Computed values

free monolayer of h-BN, recoil ejection of N from the surface, kick along the outward normal to the N atom, which has 3 N-B bonds to the surface and is outermost, 4.06 nm² cell at 0 K, one trajectory after a recoil of 20.66 eV | r²SCAN molecular dynamics | highest force resisting the escape of N from the surface: 10.06 eV/Å | upward displacement of the N atom at maximum force: 1.25 Å | outgoing angle θ<sub>out</sub> measured from the normal as the N gets clear of the surface: 10 degrees | kinetic energy of N parallel to the surface at the moment of escape: 0.04 eV | total kinetic energy of the slab atoms at the moment the N comes clear: 3.75 eV | displacement of the most displaced slab atom as the nitrogen atom clears the surface: 0.74 Å